crystal  space group  method  formation energy from the elements [eV atom⁻¹]
B₄Co₂Ta  Immm  r²SCAN  -0.5